At the optB88-vdW//r2SCAN+rVV10 level, MoO2Cl2 adsorbed on a full inhibitor layer of butylphosphonic acid (bound by BuPO3H2 → PC4H10O3* + ½ H2; 5.6 per nm²), less one molecule per cell, on clean TiN(100) surface (1.78 nm² periodic slab model) (remark: not checked against measurements; the adsorbed precursor is ionized, so this holds only at about one per cell) shows a molecular adsorption energy (negative if bound) of -0.87 eV.